Relaxed structures from a DFT study of interstitial V at the Frank partial of interstitial type in Si (Fd-3m)

They can include metastable forms and reference structures, such as a clean host or a free molecule. Learned potentials proposed many of the starting structures, and made any amorphous part.

The defect in the dipole's cell (Si624V, charge +1, net moment 2 μB), relaxed in r2SCAN:
625
Lattice="20.0514 -20.3168 -0.0005 20.2121 20.3168 -0.0013 0 0 15.3992" pbc="T T T"
Si 25.354 -12.399 0.015
Si 25.371 -10.058 0.048
Si 18.651 -9.759 0.016
Si 14.12 -9.161 0.004
Si 20.901 -9.009 0.032
Si 14.138 -6.77 0.039
Si 23.301 5.949 0.026
Si 18.8 9.018 0.029
Si 21.044 9.778 0.004
Si 14.348 12.379 0.027
Si 27.656 -9.54 0.088
Si 27.662 -7.163 0.099
Si 20.93 -6.657 0.065
Si 29.942 -6.657 0.101
Si 23.211 -5.966 0.081
Si 16.373 -5.901 0.059
Si 23.253 -3.585 0.11
Si 16.384 -3.522 0.104
Si 25.544 -2.87 0.137
Si 11.804 -2.811 0.114
Si 18.661 -2.74 0.105
Si 18.671 -0.367 0.149
Si 20.923 0.389 0.119
Si 21.001 2.761 0.083
Si 27.794 3.018 0.058
Si 16.446 3.598 0.117
Si 23.265 3.569 0.056
Si 16.493 5.972 0.084
Si 9.777 6.553 0.122
Si 18.769 6.668 0.057
Si 12.044 7.122 0.107
Si 12.046 9.499 0.092
Si 14.329 10.037 0.054
Si 29.955 -4.296 0.17
Si 25.394 -0.434 0.169
Si 14.162 2.884 0.152
Si 9.755 4.158 0.169
Si 14.175 0.466 0.263
Si 11.914 -0.297 0.419
Si 27.483 0.63 0.563
Si 8.304 -1.335 1.478
Si 6.017 -1.134 1.607
Si 33.742 -1.15 1.745
Si 5.952 1.127 1.663
Si 33.594 1.109 1.715
Si 31.278 1.318 1.676
Si 22.094 18.353 1.747
Si 19.739 -19.148 1.776
Si 6.391 -4.759 1.843
Si 8.509 -3.63 1.84
Si 35.861 -1.959 1.789
V 29.346 -0.636 1.775
Si 3.842 1.957 1.754
Si 37.802 1.977 1.772
Si 22.135 16.012 1.842
Si 19.948 19.159 1.774
Si 24.114 -16.061 1.876
Si 17.557 -15.997 1.857
Si 19.752 -15.202 1.868
Si 26.44 -13.255 1.939
Si 13.073 -13.208 1.876
Si 19.753 -12.87 1.903
Si 15.26 -12.234 1.896
Si 21.989 -12.141 1.92
Si 15.274 -9.875 1.927
Si 10.813 -9.555 1.891
Si 17.504 -9.02 1.944
Si 10.86 -7.181 1.886
Si 33.346 -4.766 1.926
Si 35.634 -4.263 1.889
Si 31.163 3.657 1.851
Si 26.605 3.847 1.923
Si 6.359 4.738 1.898
Si 33.298 4.776 1.852
Si 26.655 6.219 1.904
Si 28.831 7.263 1.879
Si 22.19 9.047 1.933
Si 28.886 9.631 1.883
Si 24.415 9.914 1.912
Si 17.714 12.147 1.923
Si 24.43 12.266 1.884
Si 19.944 12.884 1.898
Si 26.617 13.234 1.865
Si 19.944 15.215 1.865
Si 28.743 -10.453 2.019
Si 22.017 -9.805 1.954
Si 24.294 -9.178 1.973
Si 31.018 -7.543 2.033
Si 24.33 -6.811 1.998
Si 17.523 -6.658 1.98
Si 26.613 -6.191 2.017
Si 12.984 -6.026 1.967
Si 19.786 -5.883 1.993
Si 26.71 -3.778 2.027
Si 12.972 -3.592 2.029
Si 19.817 -3.521 2.027
Si 22.103 -2.782 2.034
Si 15.233 -2.738 2.038
Si 22.021 -0.406 2.047
Si 24.233 0.389 2.04
Si 17.586 2.796 2.045
Si 24.409 2.802 1.981
Si 19.869 3.535 2.018
Si 19.908 5.898 1.985
Si 13.109 6.193 2.036
Si 22.164 6.688 1.961
Si 15.388 6.815 2.008
Si 8.693 7.487 2.032
Si 15.415 9.177 1.98
Si 17.687 9.812 1.953
Si 10.965 10.406 2.023
Si 13.264 13.227 1.956
Si 29.015 -3.161 2.067
Si 17.564 0.421 2.1
Si 10.789 3.152 2.128
Si 13.069 3.789 2.069
Si 15.302 -0.344 2.163
Si 10.876 0.717 2.421
Si 27.492 0.788 3.11
Si 8.826 -0.065 3.341
Si 5.037 -1.922 3.553
Si 7.149 1.597 3.584
Si 34.636 1.931 3.625
Si 20.753 -18.341 3.703
Si 32.617 -1.642 3.699
Si 2.883 -1.155 3.662
Si 36.861 -1.148 3.707
Si 31.021 0.093 3.672
Si 2.84 1.157 3.678
Si 36.798 1.165 3.685
Si 18.945 18.352 3.705
Si 20.827 -16 3.788
Si 23.044 -15.262 3.803
Si 16.461 -15.229 3.785
Si 16.43 -12.905 3.817
Si 23.077 -12.949 3.841
Si 18.645 -12.095 3.831
Si 11.96 -10.215 3.817
Si 9.712 -6.532 3.803
Si 5.186 -4.211 3.76
Si 9.731 -4.144 3.788
Si 27.81 3.083 3.776
Si 7.44 3.881 3.82
Si 29.962 4.231 3.776
Si 34.501 4.227 3.772
Si 29.988 6.609 3.798
Si 32.128 7.741 3.802
Si 25.569 9.223 3.849
Si 27.739 10.268 3.816
Si 21.054 12.117 3.826
Si 27.787 12.63 3.796
Si 16.624 12.946 3.846
Si 23.263 12.932 3.808
Si 16.656 15.26 3.814
Si 23.229 15.251 3.772
Si 18.868 16.009 3.787
Si 25.356 -12.394 3.864
Si 25.376 -10.051 3.896
Si 18.657 -9.753 3.865
Si 27.66 -9.527 3.937
Si 14.123 -9.157 3.854
Si 20.908 -9.001 3.881
Si 27.668 -7.144 3.943
Si 14.141 -6.767 3.889
Si 20.943 -6.646 3.911
Si 23.229 -5.951 3.922
Si 16.377 -5.898 3.909
Si 32.264 -3.924 3.859
Si 23.297 -3.565 3.944
Si 25.611 -2.843 3.934
Si 25.511 -0.394 3.867
Si 21.021 2.758 3.945
Si 23.29 3.558 3.924
Si 23.315 5.938 3.889
Si 16.493 5.973 3.935
Si 18.77 6.669 3.911
Si 25.537 6.842 3.877
Si 18.799 9.019 3.88
Si 12.046 9.499 3.946
Si 21.044 9.778 3.858
Si 14.328 10.036 3.905
Si 14.349 12.377 3.879
Si 29.944 -6.606 3.971
Si 29.953 -4.226 3.993
Si 16.39 -3.519 3.954
Si 11.804 -2.811 3.965
Si 18.669 -2.738 3.957
Si 18.703 -0.366 4.02
Si 20.973 0.385 4.004
Si 14.162 2.886 4.003
Si 16.447 3.599 3.971
Si 9.754 4.159 4.019
Si 9.776 6.553 3.973
Si 12.043 7.123 3.959
Si 28.883 -0.747 4.144
Si 14.174 0.467 4.116
Si 11.913 -0.297 4.271
Si 8.299 -1.334 5.327
Si 6.011 -1.133 5.456
Si 5.946 1.128 5.514
Si 19.74 -19.145 5.625
Si 35.906 -1.97 5.644
Si 33.81 -1.13 5.614
Si 33.763 1.137 5.58
Si 31.498 1.411 5.554
Si 3.835 1.958 5.604
Si 37.803 1.98 5.622
Si 22.092 18.356 5.598
Si 19.946 19.162 5.628
Si 24.112 -16.06 5.726
Si 17.554 -15.995 5.707
Si 19.75 -15.202 5.717
Si 13.084 -13.192 5.727
Si 15.269 -12.223 5.746
Si 10.813 -9.566 5.744
Si 10.861 -7.188 5.737
Si 6.389 -4.758 5.694
Si 35.644 -4.266 5.743
Si 8.508 -3.629 5.691
Si 31.176 3.703 5.701
Si 6.357 4.739 5.748
Si 33.307 4.8 5.703
Si 28.838 7.23 5.739
Si 28.888 9.608 5.739
Si 24.43 12.267 5.738
Si 19.943 12.886 5.748
Si 26.616 13.234 5.717
Si 19.943 15.216 5.715
Si 22.133 16.016 5.692
Si 26.439 -13.253 5.789
Si 19.753 -12.871 5.753
Si 21.988 -12.143 5.768
Si 15.28 -9.866 5.776
Si 22.015 -9.807 5.803
Si 24.291 -9.182 5.822
Si 17.51 -9.012 5.793
Si 24.32 -6.817 5.848
Si 17.533 -6.65 5.828
Si 12.984 -6.029 5.818
Si 19.799 -5.875 5.839
Si 33.354 -4.765 5.779
Si 24.471 2.775 5.84
Si 26.721 3.63 5.82
Si 19.912 5.896 5.837
Si 26.717 6.072 5.786
Si 22.17 6.682 5.816
Si 22.192 9.043 5.785
Si 15.414 9.177 5.831
Si 17.686 9.814 5.804
Si 24.415 9.914 5.771
Si 17.713 12.148 5.773
Si 13.268 13.229 5.807
Si 28.743 -10.447 5.867
Si 31.02 -7.531 5.888
Si 26.6 -6.201 5.866
Si 26.646 -3.787 5.895
Si 12.973 -3.594 5.879
Si 19.84 -3.51 5.87
Si 22.139 -2.778 5.873
Si 15.235 -2.739 5.887
Si 22.194 -0.401 5.893
Si 24.49 0.383 5.893
Si 17.592 2.795 5.896
Si 19.877 3.533 5.87
Si 13.067 3.789 5.919
Si 13.108 6.193 5.886
Si 15.387 6.816 5.858
Si 8.692 7.491 5.881
Si 10.964 10.415 5.874
Si 28.965 -3.34 6.048
Si 15.305 -0.346 6.012
Si 17.57 0.419 5.951
Si 10.787 3.152 5.978
Si 10.873 0.717 6.27
Si 29.024 -0.983 6.482
Si 8.822 -0.063 7.189
Si 30.97 0.025 7.349
Si 5.034 -1.92 7.404
Si 7.145 1.598 7.433
Si 32.629 -1.628 7.533
Si 2.879 -1.152 7.515
Si 2.833 1.16 7.531
Si 34.701 1.946 7.515
Si 20.743 -18.341 7.56
Si 20.824 -15.999 7.639
Si 16.462 -15.223 7.637
Si 5.184 -4.208 7.609
Si 9.731 -4.146 7.637
Si 36.871 -1.148 7.573
Si 36.843 1.165 7.561
Si 34.504 4.237 7.628
Si 27.788 12.623 7.645
Si 23.227 15.255 7.621
Si 18.871 16.01 7.639
Si 18.953 18.351 7.565
Si 23.042 -15.263 7.654
Si 16.432 -12.902 7.669
Si 23.075 -12.949 7.691
Si 25.355 -12.395 7.714
Si 18.645 -12.096 7.682
Si 11.959 -10.227 7.67
Si 25.374 -10.052 7.747
Si 18.654 -9.755 7.716
Si 14.122 -9.162 7.704
Si 20.904 -9.007 7.731
Si 14.143 -6.77 7.738
Si 9.712 -6.536 7.652
Si 32.277 -3.911 7.705
Si 7.439 3.882 7.669
Si 29.96 4.179 7.652
Si 23.329 5.921 7.736
Si 29.984 6.57 7.658
Si 25.562 6.798 7.715
Si 32.124 7.724 7.655
Si 18.799 9.019 7.729
Si 25.581 9.193 7.689
Si 21.043 9.778 7.705
Si 27.741 10.259 7.665
Si 21.053 12.118 7.675
Si 14.349 12.378 7.731
Si 16.624 12.946 7.699
Si 23.261 12.937 7.656
Si 16.66 15.259 7.669
Si 27.659 -9.527 7.787
Si 27.665 -7.143 7.798
Si 20.933 -6.656 7.763
Si 23.214 -5.97 7.777
Si 16.38 -5.898 7.757
Si 23.262 -3.592 7.806
Si 16.397 -3.518 7.8
Si 25.551 -2.889 7.827
Si 11.803 -2.813 7.814
Si 18.68 -2.738 7.8
Si 18.74 -0.367 7.849
Si 21.031 0.379 7.824
Si 21.043 2.752 7.789
Si 27.907 2.822 7.754
Si 23.318 3.539 7.771
Si 16.446 3.598 7.817
Si 16.493 5.972 7.783
Si 9.774 6.555 7.821
Si 18.769 6.669 7.758
Si 12.042 7.125 7.808
Si 12.045 9.502 7.796
Si 14.327 10.037 7.755
Si 29.95 -6.641 7.854
Si 29.982 -4.275 7.94
Si 25.555 -0.465 7.886
Si 14.162 2.884 7.85
Si 9.752 4.16 7.868
Si 14.171 0.465 7.962
Si 11.911 -0.299 8.118
Si 27.815 0.287 8.096
Si 8.299 -1.334 9.175
Si 6.012 -1.132 9.305
Si 31.414 1.333 9.311
Si 5.943 1.128 9.364
Si 33.698 1.132 9.398
Si 19.747 -19.145 9.495
Si 6.389 -4.758 9.541
Si 8.507 -3.629 9.538
Si 35.888 -1.965 9.502
Si 33.788 -1.129 9.463
Si 3.831 1.958 9.457
Si 37.813 1.981 9.502
Si 22.134 16.02 9.541
Si 22.092 18.358 9.454
Si 19.946 19.162 9.489
Si 24.112 -16.06 9.576
Si 17.553 -15.994 9.56
Si 19.749 -15.202 9.569
Si 26.439 -13.254 9.639
Si 13.079 -13.208 9.579
Si 19.752 -12.871 9.604
Si 15.263 -12.231 9.597
Si 21.987 -12.144 9.62
Si 15.276 -9.873 9.627
Si 10.812 -9.571 9.593
Si 17.506 -9.018 9.644
Si 10.861 -7.191 9.586
Si 33.353 -4.761 9.627
Si 35.644 -4.264 9.595
Si 31.183 3.644 9.555
Si 6.357 4.739 9.598
Si 33.3 4.78 9.563
Si 26.719 6.05 9.642
Si 28.837 7.219 9.591
Si 22.193 9.041 9.628
Si 28.889 9.599 9.589
Si 24.417 9.908 9.603
Si 17.714 12.147 9.623
Si 24.431 12.263 9.578
Si 19.943 12.887 9.597
Si 26.616 13.234 9.563
Si 19.945 15.217 9.566
Si 28.742 -10.449 9.718
Si 22.012 -9.809 9.654
Si 24.289 -9.184 9.674
Si 24.314 -6.821 9.702
Si 17.526 -6.656 9.679
Si 26.597 -6.209 9.726
Si 12.985 -6.031 9.666
Si 19.79 -5.882 9.691
Si 12.974 -3.595 9.726
Si 19.824 -3.518 9.725
Si 22.114 -2.788 9.733
Si 15.237 -2.74 9.732
Si 17.593 2.793 9.738
Si 24.468 2.754 9.703
Si 19.878 3.53 9.708
Si 26.731 3.598 9.684
Si 19.912 5.894 9.68
Si 13.108 6.189 9.732
Si 22.171 6.679 9.654
Si 15.386 6.815 9.705
Si 8.691 7.489 9.731
Si 15.415 9.175 9.679
Si 17.686 9.813 9.652
Si 10.966 10.403 9.734
Si 13.267 13.231 9.658
Si 31.023 -7.547 9.76
Si 26.632 -3.799 9.756
Si 22.144 -0.411 9.771
Si 17.579 0.418 9.78
Si 24.415 0.358 9.794
Si 10.786 3.151 9.825
Si 13.067 3.787 9.765
Si 28.914 -3.182 9.853
Si 15.311 -0.346 9.85
Si 10.872 0.716 10.117
Si 28.814 -0.735 10.198
Si 8.823 -0.064 11.037
Si 30.852 0.031 11.15
Si 5.039 -1.92 11.254
Si 7.147 1.597 11.28
Si 20.751 -18.341 11.423
Si 32.547 -1.616 11.351
Si 2.886 -1.153 11.368
Si 36.855 -1.149 11.428
Si 2.839 1.158 11.389
Si 36.788 1.164 11.413
Si 34.625 1.925 11.356
Si 18.941 18.351 11.422
Si 20.826 -15.999 11.49
Si 23.044 -15.262 11.504
Si 16.456 -15.232 11.49
Si 16.426 -12.909 11.52
Si 23.076 -12.949 11.542
Si 18.64 -12.101 11.532
Si 11.958 -10.23 11.52
Si 9.712 -6.534 11.499
Si 5.185 -4.208 11.458
Si 9.732 -4.145 11.484
Si 32.261 -3.905 11.546
Si 7.439 3.881 11.518
Si 29.955 4.161 11.498
Si 34.498 4.223 11.484
Si 29.987 6.559 11.507
Si 25.545 6.82 11.544
Si 32.121 7.721 11.505
Si 25.572 9.208 11.526
Si 21.041 9.779 11.549
Si 27.739 10.264 11.508
Si 21.053 12.118 11.521
Si 27.788 12.627 11.491
Si 16.627 12.945 11.549
Si 23.26 12.939 11.496
Si 16.662 15.258 11.517
Si 23.228 15.257 11.467
Si 18.871 16.009 11.49
Si 25.356 -12.395 11.565
Si 25.374 -10.052 11.597
Si 18.65 -9.76 11.566
Si 27.66 -9.529 11.639
Si 14.119 -9.164 11.554
Si 20.899 -9.012 11.582
Si 14.139 -6.772 11.588
Si 20.927 -6.661 11.614
Si 23.207 -5.975 11.63
Si 16.375 -5.901 11.607
Si 21.022 2.754 11.635
Si 23.293 3.548 11.61
Si 23.317 5.929 11.58
Si 16.492 5.971 11.63
Si 18.767 6.669 11.601
Si 18.798 9.018 11.576
Si 12.051 9.483 11.644
Si 14.329 10.034 11.604
Si 14.353 12.375 11.577
Si 27.66 -7.146 11.652
Si 29.929 -6.586 11.682
Si 29.948 -4.183 11.744
Si 23.247 -3.598 11.661
Si 16.387 -3.522 11.652
Si 25.534 -2.894 11.689
Si 11.805 -2.812 11.661
Si 18.666 -2.741 11.652
Si 18.702 -0.369 11.7
Si 20.971 0.381 11.675
Si 27.878 2.833 11.654
Si 14.161 2.884 11.697
Si 16.445 3.597 11.661
Si 9.753 4.157 11.717
Si 9.775 6.551 11.67
Si 12.045 7.112 11.657
Si 25.499 -0.47 11.779
Si 14.173 0.465 11.803
Si 11.913 -0.298 11.962
Si 27.742 0.302 12.066
Si 8.304 -1.333 13.025
Si 6.017 -1.133 13.156
Si 5.954 1.127 13.215
Si 31.314 1.309 13.158
Si 19.726 -19.147 13.342
Si 35.84 -1.961 13.344
Si 33.721 -1.139 13.29
Si 33.617 1.122 13.256
Si 3.845 1.958 13.307
Si 37.783 1.976 13.346
Si 22.096 18.354 13.303
Si 19.95 19.161 13.336
Si 24.114 -16.06 13.426
Si 17.555 -15.998 13.408
Si 19.75 -15.204 13.419
Si 13.073 -13.213 13.429
Si 15.259 -12.235 13.447
Si 10.811 -9.566 13.44
Si 10.859 -7.188 13.435
Si 6.391 -4.755 13.39
Si 35.639 -4.265 13.437
Si 8.51 -3.628 13.387
Si 31.161 3.636 13.414
Si 6.358 4.738 13.448
Si 33.291 4.772 13.414
Si 28.834 7.231 13.43
Si 28.887 9.609 13.433
Si 24.406 9.929 13.439
Si 24.426 12.277 13.42
Si 19.945 12.884 13.447
Si 26.615 13.238 13.409
Si 19.945 15.215 13.416
Si 22.135 16.013 13.392
Si 26.44 -13.255 13.489
Si 19.75 -12.873 13.453
Si 21.986 -12.146 13.47
Si 15.273 -9.876 13.477
Si 22.011 -9.81 13.504
Si 24.287 -9.186 13.524
Si 17.503 -9.021 13.494
Si 17.522 -6.659 13.529
Si 12.982 -6.03 13.516
Si 19.785 -5.884 13.542
Si 33.352 -4.766 13.465
Si 24.427 2.779 13.544
Si 26.665 3.693 13.502
Si 19.903 5.899 13.527
Si 26.69 6.114 13.476
Si 22.158 6.689 13.498
Si 22.187 9.049 13.474
Si 15.416 9.175 13.529
Si 17.688 9.811 13.502
Si 17.715 12.146 13.474
Si 13.265 13.226 13.499
Si 28.743 -10.455 13.567
Si 31.02 -7.552 13.569
Si 24.312 -6.822 13.554
Si 26.594 -6.213 13.581
Si 26.626 -3.801 13.611
Si 12.97 -3.595 13.577
Si 19.814 -3.521 13.576
Si 22.1 -2.787 13.585
Si 15.231 -2.74 13.584
Si 22.075 -0.409 13.613
Si 17.551 0.42 13.63
Si 24.315 0.38 13.623
Si 17.581 2.795 13.587
Si 19.863 3.536 13.555
Si 13.07 3.785 13.617
Si 13.111 6.187 13.585
Si 15.388 6.814 13.556
Si 8.693 7.485 13.581
Si 10.966 10.399 13.562
Si 28.916 -3.21 13.726
Si 15.293 -0.346 13.701
Si 10.789 3.151 13.676
Si 10.879 0.715 13.967
Si 28.765 -0.777 14.233
Si 8.829 -0.066 14.889
Si 5.042 -1.923 15.103
Si 30.855 -0.02 15.055
Si 7.154 1.596 15.133
Si 32.552 -1.665 15.228
Si 2.889 -1.155 15.215
Si 2.842 1.157 15.23
Si 34.583 1.92 15.204
Si 20.755 -18.342 15.258
Si 20.827 -16 15.339
Si 16.46 -15.234 15.337
Si 9.712 -6.53 15.349
Si 5.187 -4.211 15.308
Si 9.732 -4.142 15.335
Si 36.843 -1.151 15.259
Si 36.759 1.161 15.26
Si 29.944 4.203 15.344
Si 34.501 4.221 15.327
Si 27.787 12.635 15.339
Si 23.231 15.25 15.32
Si 18.866 16.009 15.338
Si 18.932 18.352 15.258
Si 23.043 -15.263 15.354
Si 23.074 -12.951 15.392
Si 16.426 -12.91 15.368
Si 18.64 -12.101 15.382
Si 11.958 -10.22 15.368
Si 32.253 -3.953 15.391
Si 7.442 3.881 15.369
Si 29.984 6.592 15.355
Si 25.512 6.881 15.373
Si 32.123 7.733 15.352
Si 25.557 9.25 15.365
Si 27.737 10.275 15.354
Si 21.055 12.117 15.374
Si 16.623 12.947 15.396
Si 23.265 12.931 15.353
Si 16.655 15.261 15.365
